First-principles data

Zn4S3Se [No. 156], Vac_{Se}×, 32 atoms per supercell, pure elements as reference | PET-OMat-S (machine-learned potential) | defect formation energy 3.31 eV
tetragonal PbTiO3 [P4mm], neutral H interstitial, 30-atom cell, from the pure elements | SevenNet-0 (machine-learned potential) (remark: doubtful: it relaxed to a cell whose proportions differ from the given one's by over 8%) | defect formation energy 0.58 eV
Na3BN2 [No. 14], Vac_{Na}× (4-fold site), 24 atoms per supercell, pure elements as reference | MACE-MPA-0+D3(BJ) (machine-learned potential) | defect formation energy 1.34 eV
fcc Ir [Fm-3m], neutral H interstitial, 27-atom cell, from the pure elements | MACE-MPA-0 (machine-learned potential) | defect formation energy 0.78 eV
IrAl [No. 156], Vac_{Al}× (site 3 of 4), -3% biaxial (0001) strain, 32-atom supercell, Ir-rich conditions | PET-MAD-S 1.6 (machine-learned potential) | defect formation energy 0.72 eV
ScAlN2 [P3m1], neutral N vacancy (next to 1 Al and 3 Sc), 36-atom cell, from the pure elements | GGA-PBEsol | defect formation energy 4.20 eV
Zr2TiN3 [No. 139], Vac_{Ti}×, 30 atoms per supercell, pure elements as reference | r²SCAN | defect formation energy 1.82 eV
Co4NiSi10 [C2/m], neutral Si vacancy (site 3 of 5), 45-atom cell, from the pure elements | MACE-MPA-0 (machine-learned potential) | defect formation energy 1.77 eV